First-principles data

| compound | symmetry | system | method | result |
|---|---|---|---|---|
| hexagonal tungsten monocarbide (WC) | #187 | random distribution of O on the C sublattice, 12% of C sites, equivalent to 5.9 per 100 total lattice sites | PBEsol | density 15.8 g/cm³; volume change from the perfect crystal with as many sites (uncertain by 0.5 points or more) 0.0 % |
| wurtzite-structure AlN with 8.33% of its cation sites occupied by Y | - | (0001) film, +1% biaxial strain, one Al₄₄Y₄N₄₈ SQS | r²SCAN+rVV10 | density 3.472 g/cm³; effective polar phonon frequency (perpendicular to c) 622 cm-1; effective polar phonon frequency (along c) 555 cm-1 |
| ZrO₂, tetragonal, S.G. P42/nmc, 6.25% of cation sites occupied by Ti | - | zero pressure, one Zr₃₀Ti₂O₆₄ SQS | r²SCAN+rVV10 | density 5.979 g/cm³ |
| Mg-doped monoclinic HfO₂ (P21/c) with Mg on 3.12% of cation sites and charge-compensating vacancies on 1.56% of O sites | - | on a (111) polar-phase template at +1% epitaxial strain, in its own energetically favored orientation, one Hf₃₁MgO₆₃ quasirandom configuration | r²SCAN+rVV10 | density 10.411 g/cm³; effective polar phonon frequency 341 cm-1 |